DFT results

We ran HISS on a Si dangling bond (backed by three O) with B in place of the Si near the interface of SiO2 on Si0.5Ge0.5(001) strained to Si (at a depth of 3.2 Å in amorphous SiO2 from interface 2) (remark: one site in one model; shallow levels aren't counted) and found that its stable charge state across the Si0.5Ge0.5 band gap is 0.00 e.